Simulation summary

HSE06+D3(BJ) predicts that SrMn2O8 [P-3m1] has a theoretical band gap of 2.90 eV.
LDA gives Ga2TeS [P4/mmm] a theoretical band gap of 0.00 eV.